Simulation summary

Q: What does B3LYP-D4/C-PCM give for the second transition state in the aqueous cleavage of the Si-O bond of Si(OH)3-OC(O)CH3 (a cluster model of deposited SiO2) by acid hydrolysis with H3O⁺ (3 further explicit waters, etchant at 1 mol/L, associative path; at this point: Si-O breaks and H transfer)?
A: The Si-O distance (bond to the leaving group) is 2.288 Å and the magnitude of the imaginary frequency is 138 cm-1.